DFT results

Within PBE+D3(BJ), 2H-SiC (P63mc) is found to have a theoretical electronic band gap of 2.3 eV. Experiment gives it a band gap of 3.2 eV (2H).
Within PBE, the (100) surface of TaMo (Cmmm) (6.4 Å film) (remark: doubtful: it includes the strain energy of another functional's geometry) is found to have a surface energy per unit area of 3.4 J/m2.